Simulation summary

With rev-vdW-DF2, we obtain for F_ad on the (111) face of Pt (the most weakly bound atom of an adsorbed layer of 4.2 F atoms/nm² (2 per cell), with the others left on the surface, most stable site) a lowest of the three vibrational frequencies of F (host atoms fixed) of 69 cm⁻¹, a F vibrational frequency (second highest of three modes, frozen lattice) of 89 cm⁻¹ and a highest of the three vibrational frequencies of F (host atoms fixed) of 501 cm⁻¹.

With rev-vdW-DF2, we obtain for the transition state for diffusion of F into the Ru/Si-terminated CsCl-type RuSi(110) surface (the most weakly bound atom of an adsorbed layer of 9.6 F atoms/nm² (7 per cell), with the others left on the surface, between its most stable site up to 2.15 Å deep and that 2.15 to 4.3 Å deep) (remark: the saddle leads to a state with a displaced host atom) a ν⊥(F) (lower of two modes perpendicular to the path, fixed host) of 296 cm⁻¹ and a higher frequency of the two F modes orthogonal to the reaction coordinate in a rigid host of 559 cm⁻¹.